Calculated properties

Crystal & Case & Functional & Remark & N 1s BE shift (reference: N attached to N and 2 H in N$_{2}$H$_{4}$ vapor) [eV] \\
\hline
NH$_{2}$/NH-terminated β-Si$_{3}$N$_{4}$(0001) with 6.0 NH$_{2}$ nm⁻² and 6.0 NH nm⁻² & N atom (in Cl4H3N2Si2; bonded to 2 H and N; donating an H bond to N) of the adsorbed product of the step N-Si(SiCl3)Cl2* + N2H4 → N-Si(SiCl3)Cl(NHNH2)* + HCl (earlier: Si2Cl6 binds at N-H and loses Cl as HCl; SiCl3 = trichlorosilyl), coverage = 0.67/nm2 & PBEsol ΔSCF on r²SCAN+rVV10 geometries & not checked against measurements; the product may have lower forms & -1.73 \\